First-principles data

WMoP2As2 in Cm, #8 (biaxially strained by +1.5% in the (010) plane) was studied in BLYP, where its mean density of states in a window of roughly ±0.2 eV centred on EF equals 0.175 states/eV per atom.